Calculated properties

ZnGaAsS [#160], (11-20)-oriented surface, against: ZnS; band alignment (HSE06, as a correction to r2SCAN+rVV10); HSE06 electron injection barrier from cubic ZnS -0.14 eV; HSE06 hole injection barrier from cubic ZnS -1.25 eV; HSE06 minimum band offset with respect to cubic ZnS -1.25 eV